the gas-phase reaction Zn(CH2Ph)Cl → ZnCl + CH2Ph was studied in PBE0-D3(BJ), where its Zn-C distance to the leaving ligand in the reactant equals 1.930 Å, its total Wiberg-Mayer bond order to the leaving ligand equals 0.61, its relaxed force constant of the bond that breaks equals 220 N/m, its Bader charge on the leaving ligand in the reactant equals -0.33 e and its electronic dissociation energy to unrelaxed fragments equals 303 kJ/mol.